Calculated properties

At the LAK on r²SCAN geometries level, an O atom (bonded to 1 In and 2 Ga; to 2 In and 1 Ga without the defect; 2.48 Å from the defect) at an O vacancy holding two H (charge +2; as one H on metal and a hydroxyl; the missing O was bonded to 1 In, 1 Ga and 2 Zn; nearest metals Ga at 1.8 Å, Zn at 2.1 Å, In at 2.3 Å, Zn at 2.5 Å and Zn at 3.3 Å) in amorphous InGaZnO4 (cooled at 270 K/ps) (remark: such values missed their lab check; a learned potential made the glass) shows a ¹⁷O quadrupolar coupling constant C_Q of 4.45 MHz.